Calculated properties

With DFT (r2SCAN), we obtain for orthorhombic Ba₂HfOS₃ (No. 71) an optical dielectric constant of 5.39, a refractive index n of 2.32, a birefringence of 0.158, a reflectivity below the band gap of 0.158, an αe of 24.1 Å³ per formula unit and a largest ωLO among the polar modes of 524 cm^-1.
Calculations on tetragonal Rb₂KScF₆ with DFT (r2SCAN) yield an optical dielectric constant of 2.06, an ionic permittivity of 5.78, a refractive index n of 1.44, a birefringence of 0.006, a reflectivity below the band gap of 0.032 and an αe of 11.3 Å³ per formula unit.
With DFT (r2SCAN), we obtain for hexagonal Zr₄AlC₂S (No. 187) a resistivity ρ at 300 K of 27.0 micro-ohm cm.
Calculations on monoclinic Ga₃AsSe₃ (No. 8) (at a temperature of 300 K) with r²SCAN+rVV10 yield a median velocity of phonons carrying heat along the worst-conducting direction of 1.4 km/s and a median lifetime of heat-carrying phonons along the direction of lowest thermal conductivity of 34 ps.
Calculations on AlTe (P63/mmc) with r²SCAN+rVV10 and r²SCAN yield a wavenumber of the most intense infrared band of 261 cm^-1, a highest infrared intensity among the vibrational modes of 337 km/mol, a sum of infrared (IR) band intensities of 365 km/mol and a largest ωLO among the polar modes of 293 cm^-1.
Calculations on CuFeCr4S8 (F-43m) with DFT (r2SCAN) (remark: without LO-TO splitting) yield an ω_max(Γ) of 385 cm^-1.
Calculations on electrons in KPrTe2 (R-3m) with r²SCAN+SOC yield a peak relaxation-time-normalized power factor at 300 K of 12 ×10¹⁰ W/(m K² s), a peak relaxation-time-normalized power factor at 600 K of 35 ×10¹⁰ W/(m K² s) and a peak relaxation-time-normalized power factor at 900 K of 61 ×10¹⁰ W/(m K² s).
Calculations on orthorhombic YVO₃ (No. 74) with hybrid DFT (HSE06) yield an optical dielectric constant of 4.77, a refractive index n of 2.18, a birefringence of 0.143, a reflectivity below the band gap of 0.138 and an αe of 7.55 Å³ per formula unit.